Calculated properties

DFT-LDA gives neutral interstitial Ge in Sn2SiGe3 in P3m1 (pure-element reservoirs, 24-atom supercell) (remark: doubtful: it includes the strain energy of another functional's geometry) a formation energy of 2.3 eV.